DFT results

PET-OMAD-S (machine-learned potential) predicts that TaTiGe2 (Pmm2, No. 25) has a bulk modulus of 149 GPa.
r2SCAN meta-GGA predicts that Zn2SSe (P-4m2, No. 115) has a heat of formation of -0.91 eV/atom.
PET-MAD-S 1.6 (machine-learned potential) predicts that TiGe (F-43m, No. 216) (remark: doubtful: the cell is unstable against strain in DFT) has an elastic modulus C11 of 51.06 GPa, an elastic modulus C12 of 69.33 GPa and an elastic modulus C44 of -14.77 GPa.
r2SCAN meta-GGA gives Ti2ZrBa3O9 (Pmm2, No. 25) (at 1.5 GPa) a maximum first-shell bond length around barium of 2.987 Å and a relative volume change of -1.026 %.
DFT (PBE) predicts that SnNaIBr2 (P4/mmm, No. 123) has a heat of formation of -0.93 eV/atom.
PBE+SOC predicts that SrScCu10 (P6/mmm) has an electronic DOS in a window of about ±0.4 eV centered on the Fermi energy of 0.503 states/eV per atom.
GFN1-xTB (tight binding) gives GeSi5N8 (Pm) (-1.2% biaxial strain in the (010) plane) a volume per atom of 11.4 A^3/atom.
DFT (PBEsol) gives Fe2InAgTe4 (I-42m, No. 121) ((001) in-plane biaxial strain of +0.75%) a magnetization M of 0.00 μ_B/atom.
DFT (PBEsol) predicts that AlGaInP3 (P3m1, No. 156) ((10-10) in-plane biaxial strain of +2%) has a computed band-gap energy of 0.94 eV.
r2SCAN meta-GGA predicts that Cs6Se2ICl (P-6m2, No. 187) has a D_calc of 3.325 g/cc, an avg. NN distance rNN of 3.542 Å, a unit-cell edge length a of 8.436 Å, a lattice parameter c of 9.058 Å and a mean Se-site bond distance (CN = 6) of 3.373 Å.
DFT (PBE) gives AlB2N3 (Amm2, No. 38) a computed minimum vertical band gap of 3.072 eV.
DFT (PBE) gives rock-salt titanium(III) nitride ([001] axis strained uniaxially by -2%) a lowest Γ-point phonon frequency excluding acoustic modes (imaginary reported as negative) of 496.5 cm⁻¹.
r2SCAN meta-GGA predicts that MgSiO3 (R3c) (+3% uniaxial strain along [0001]) has a computed minimum vertical band gap of 5.308 eV. As measured, unstrained MgSiO3 (enstatite, Pbca) has a band gap of 8.8 eV (300 K, normal-incidence specular reflectance).
DFT (PBEsol) predicts that Al3Ga2InAs6 (Pm, No. 6) (sheared by +1.5% between the [010] and [001] axes) has an elastic strain energy of 0.543 meV atom⁻¹ and a τ_shear of 0.497 GPa.
PBE+D3(BJ) gives t-elemental selenium ((0001) in-plane biaxial strain of +2%) a computed band-gap energy of 0.62 eV. Experimentally, unstrained Se (P3121) has a band gap of 1.86 eV.
HSE06 hybrid DFT gives In4B3P7 (Cm, No. 8) (in the Ga4B3P7 lattice) a computed band-gap energy of 0.21 eV.
GW (G₀W₀@PBE) predicts that aluminium nitride (P6_3/mmc, No. 194) has a computed band-gap energy of 6.22 eV. Experiment gives AlN (adamantine, P63mc) a band gap of 6.2 eV (300 K).
optB88-vdW predicts that Sn8CuAu (C222, No. 21) (under biaxial strain of +1% in the (001) plane, other dimensions fixed) has an electronic DOS in a window of about ±0.2 eV centered on the Fermi energy of 0.474 states/eV per atom, an elastic strain energy of 1.948 meV atom⁻¹ and an average of the two in-plane principal stresses (tension taken as positive) of 1.159 GPa.
DFT (PBE) gives CdZnSeTe (R3m) (-0.8% biaxial strain in the (0001) plane) a volume per atom of 29.1 A^3/atom.
DFT (PBEsol) predicts that a sheet of Cr2IBr5 (+2% biaxial strain in its plane) (remark: doubtful) has an E_vac − E_CBM of 4.73 eV.
HSE06@PBE gives LaKC2O6 (Cm, No. 8) ((001) in-plane biaxial strain of +1.5%) (remark: doubtful) a computed minimum vertical band gap of 7.914 eV.
DFT (PBEsol) gives TiZrSr2O6 (Pmm2, No. 25) (at 2 GPa) (remark: doubtful) a hole eff. mass (directional harmonic avg.) of 1.398 m_e.
WC predicts that rock-salt muriate of potash (at 3 GPa) has a computed minimum vertical band gap of 5.490 eV. When KCl (Fm-3m) at ambient pressure is measured, the band gap is 8.7 eV.
PBE+D3+SOC predicts that CsCu3S2 (P-3m1) (-4.5% uniaxial strain along [1-100], other dimensions held) has a computed band-gap energy of 1.74 eV.
DFT (PBEsol) predicts that rhombohedral Sb (R-3m) (+0.75% biaxial strain in the (0001) plane) has a lowest Γ-point phonon frequency excluding acoustic modes (imaginary reported as negative) of 82.60 cm⁻¹.
DFT-LDA gives WC-type niobium(III) nitride an electronic DOS in a window of about ±0.2 eV centered on the Fermi energy of 0.124 states/eV per atom and a ΔE (vs. I41md phase) of -29.49 meV atom⁻¹.
r2SCAN meta-GGA gives FeInNP (Pmm2, No. 25) (under biaxial strain of +3% in the (001) plane, other dimensions fixed) an electronic DOS in a window of about ±0.2 eV centered on the Fermi energy of 0.542 states/eV per atom and a mean Fermi speed of 3.696 10⁵ m/s.
DFT (PBEsol) predicts that Ti3Al (P63/mmc) (remark: without LO-TO splitting) has a highest Γ-point phonon frequency of 322 cm⁻¹.
DFT (PBEsol) predicts that Al2Ga2N3As (Pm, No. 6) (+2% uniaxial deformation along [100], cell otherwise fixed) has an avg. NN distance rNN of 1.994 Å, a min. Al–1NN distance of 1.855 Å and a maximum first-shell bond length around aluminum of 2.009 Å.
DFT (PBE) predicts that Al5GaInAs7 (Cm, No. 8) ([010] axis strained uniaxially by +2%) has a hole eff. mass (directional harmonic avg.) of 0.170 m_e, an elastic strain energy of 2.836 meV atom⁻¹ and a tension-positive uniaxial stress of 1.872 GPa.
EAM (force field) gives Co4MoTi (F-43m, No. 216) a Hill shear modulus of 68.24 GPa, a Young's modulus (Voigt–Reuss–Hill average) of 180.0 GPa, an elastic modulus C11 of 236.6 GPa, an elastic modulus C12 of 130.4 GPa, an elastic modulus C44 of 80.70 GPa and an isotropic Poisson ratio (VRH) of 0.319.
DFT (PBEsol) predicts that In5GaN6 (P3m1) has a volume per atom of 14.8 A^3/atom.